Calculated properties

SnSbBr in P3m1 | r2SCAN+rVV10 | crystal density: 4.80 g/cc | energy relative to the most stable decomposition products: 144 meV/atom | E_coh: 2.86 eV per atom